DFT results

Formula, Space group, Method, Result
CrF5H8N2, Pnma, r2SCAN+U+rVV10, nearest-neighbour N–H distance 1.02 Å; nearest-neighbour H–F distance 1.73 Å; nearest-neighbour Cr–F distance 1.89 Å
Sr4Nb2O9, P-1, r²SCAN, nearest-neighbour Nb–O distance 1.86 Å; nearest-neighbour Sr–O distance 2.33 Å
Mg9Si5, R-3, r²SCAN, shortest Si–Si distance 2.50 Å; nearest-neighbour Mg–Si distance 2.69 Å
MgNiZr, Cmcm, r²SCAN, shortest Ni–Ni distance 2.53 Å; nearest-neighbour Mg–Ni distance 2.65 Å; nearest-neighbour Zr–Ni distance 2.66 Å
Ti3Mn2Ag, P4/mmm, r²SCAN, nearest-neighbour Ti–Mn distance 2.49 Å; nearest-neighbour Ti–Ag distance 2.91 Å
Ba2PtIn6, P-3m1, r²SCAN, nearest-neighbour Pt–In distance 2.73 Å; nearest-neighbour Ba–In distance 3.55 Å
OPb, Pnma, r2SCAN+rVV10, nearest-neighbour Pb–O distance 2.22 Å
O6Rb2TeTi, R3, r²SCAN, nearest-neighbour Te–O distance 1.93 Å; nearest-neighbour Ti–O distance 1.96 Å; nearest-neighbour Rb–O distance 2.68 Å